Computed values

1. orthorhombic NiZrSb (Pnma, No. 62), at the r2SCAN equilibrium geometry, lattice constants ordered b < a < c: LAK product of bulk resistivity and electron mean free path for current along a, with constant mean free path 15.2 ×10⁻¹⁶ Ω m², (ρ₀λ)_b, constant mean free path 24.2 ×10⁻¹⁶ Ω m², ρ₀λ product along c (constant mean free path approximation) 29.6 ×10⁻¹⁶ Ω m², ρ×λ figure of merit (constant mean free path, from the isotropic average of the conductivity tensor) 21.3 ×10⁻¹⁶ Ω m²
2. ligand-transfer intermediate in the gas-phase reaction TaF$_5$ + AlI$_3$ → TaF$_4$I + AlFI$_2$, S = 0, new bonds formed and old bonds not yet broken: ωB97M-V//ωB97X-D3(BJ) (remark: not checked against measurements) enthalpy relative to the separated reactants at 298 K -109.9 kJ mol⁻¹
3. 4H-carborundum, vanadium at the Si position, 4H polytype, quasi-cubic Si site, q = -1, spin moment 2 μ$_B$, defect density 1e20 cm⁻³, without phonon-carrier scattering: r²SCAN + T-matrix and Boltzmann transport (remark: this method missed its lab check on dopants that give free carriers; leaves out scattering by the defect's spin or reorientation) ⟨τ$_{ph}$-def⁻¹⟩ at 2 THz (mass difference only) 0.050 ns⁻¹, ⟨τ$_{ph}$-def⁻¹⟩ at 3 THz (mass difference only) 0.29 ns⁻¹, ⟨τ$_{ph}$-def⁻¹⟩ at 4 THz (mass difference only) 1.1 ns⁻¹, ⟨τ$_{ph}$-def⁻¹⟩ at 6 THz (mass difference only) 11 ns⁻¹, ⟨τ$_{ph}$-def⁻¹⟩ at 8 THz (mass difference only) 77 ns⁻¹, ⟨τ$_{ph}$-def⁻¹⟩ at 12 THz (mass difference only) 37 ns⁻¹
4. H-covered Si(001)-2×1 with unrebonded SB steps, reaction SiHCl(g) + H* → SiH2Cl* (insertion in a surface bond) at a surface Si atom at a step's edge, 4.73 nm² cell: rev-vdW-DF2//r²SCAN+rVV10 (remark: not checked against measurements) energy barrier measured from the adsorbed state 0.24 eV, transition state energy with respect to the isolated reactants -0.50 eV, reverse activation barrier E$_a$(rev) 1.62 eV
5. hexagonal CdBaGe (P6$_3$/mmc, No. 194), structure optimized with r2SCAN: r²SCAN+SOC + Boltzmann transport with a constant mean free path (remark: the same calculation in r2SCAN missed its lab check; its Fermi surface is small, so slight doping could change this greatly; the mean Hall coefficient's sign depends on the scattering that is assumed; so anisotropic that a polycrystal's value can lie far from the mean) ordinary R$_H$ (B ∥ a, B → 0, 295 K) -107 ×10⁻¹⁰ m³/C, low-field ordinary Hall coefficient R$_H$ at 295 K for B ∥ c 48.1 ×10⁻¹⁰ m³/C, ordinary Hall coefficient R$_0$ in the weak-field limit at 295 K, averaged over directions (negative for electron-like carriers) -55.4 ×10⁻¹⁰ m³/C
6. gas-phase reaction TaH5 + H2S → TaH4(SH) + H2: PBE0-D3(BJ) (remark: not checked against measurements; the reactants first form a complex; the barrier from the reactants' complex may be much higher) enthalpy of activation at 298 K (one step, relative to separated reactants) -30.7 kJ mol⁻¹, activation entropy at 298 K and 1 bar for a single step, relative to separated reactants -142 J/(mol K)
7. tetragonal P42/nmc ZrO$_2$ with Y substituting 3.12% of the cation sites and F substituting 1.56% of the anion sites, unstressed, disorder represented by a single Zr$_{31}$YO$_{63}$F quasirandom cell: LDA (remark: the same calculation in r2SCAN+rVV10 missed its lab check) average clamped static dielectric constant 39.6, lowest eigenvalue of the clamped static dielectric tensor 20.4, median principal value of the static relative permittivity tensor, constant strain 48.2, largest principal static relative permittivity ε^S 50.2
8. atomic O adsorbed on bare TiN(111), ending in Ti, 1.08 adsorbates per nm²: r²SCAN+rVV10 (remark: the slab's magnetism is unchecked; the slab's magnetism is probably much exaggerated) energy cost of deforming the surface to its adsorbed geometry 0.16 eV, interaction energy (E$_{int}$) of the distorted fragments, adsorbate and surface -8.75 eV, non-local van der Waals contribution to the adsorption energy -0.08 eV, ΔZPE of adsorption 0.07 eV, top harmonic vibrational wavenumber of the adsorbate 551 cm⁻¹